First-principles data

- Sr₃NbON₃ [R3m], temperature: 600, bands: hse06, doping: 21: Boltzmann transport at a constant relaxation time (r2SCAN's bands fitted to HSE06's, with spin-orbit coupling) thermopower at 600 K for electron doping of 10²¹ cm⁻³ within the constant scattering time approximation -194 μV K⁻¹, electron conductivity effective mass at n = 10²¹ cm⁻³ and 600 K 2.37 m_0, n-type Fermi surface complexity factor N_v*K* (10²¹ cm⁻³, 600 K) 2.7, (S²σ)_max for electron doping (CRTA, τ = 10 fs, T = 600 K) 44.6 μW/(cm K²), best-axis power factor S²σ at optimal electron doping at 600 K for a relaxation time of 10 fs 60.3 μW/(cm K²), ratio of the maximum n-type power factor along the best axis to the worst-axis power factor at the same carrier concentration and 600 K 4.4
- Tl₂PdBr₂Cl₂ [Cmmm]: a constant relaxation time in r2SCAN with spin-orbit coupling thermopower at 600 K for electron doping of 10²¹ cm⁻³ within the constant scattering time approximation -71 μV K⁻¹, S (p-type, 10²¹ cm⁻³, 600 K, constant τ) 51 μV K⁻¹
- PdCl₂ (palladium chloride) [C2/c], temperature: 600, doping: 21: a constant relaxation time in r2SCAN with spin-orbit coupling thermopower at 600 K for electron doping of 10²¹ cm⁻³ within the constant scattering time approximation -129 μV K⁻¹, S (p-type, 10²¹ cm⁻³, 600 K, constant τ) 186 μV K⁻¹
- Cs3VSe4 [I-43m]: a constant relaxation time in r2SCAN with spin-orbit coupling thermopower at 600 K for electron doping of 10²¹ cm⁻³ within the constant scattering time approximation -111 μV K⁻¹, S (p-type, 10²¹ cm⁻³, 600 K, constant τ) 140 μV K⁻¹
- cubic double perovskite Ba₂YNbO₆, temperature: 600, bands: hse06, doping: 21: Boltzmann transport at a constant relaxation time (r2SCAN's bands fitted to HSE06's, with spin-orbit coupling) thermopower at 600 K for electron doping of 10²¹ cm⁻³ within the constant scattering time approximation -143 μV K⁻¹, electron conductivity effective mass at n = 10²¹ cm⁻³ and 600 K 0.80 m_0, n-type Fermi surface complexity factor N_v*K* (10²¹ cm⁻³, 600 K) 6.7, (S²σ)_max for electron doping (CRTA, τ = 10 fs, T = 600 K) 73.0 μW/(cm K²), best-axis power factor S²σ at optimal electron doping at 600 K for a relaxation time of 10 fs 73.0 μW/(cm K²), ratio of the maximum n-type power factor along the best axis to the worst-axis power factor at the same carrier concentration and 600 K 1.0
- KNbCl6 [F-43m], temperature: 600, doping: 21: a constant relaxation time in r2SCAN with spin-orbit coupling thermopower at 600 K for electron doping of 10²¹ cm⁻³ within the constant scattering time approximation -188 μV K⁻¹, S (p-type, 10²¹ cm⁻³, 600 K, constant τ) 194 μV K⁻¹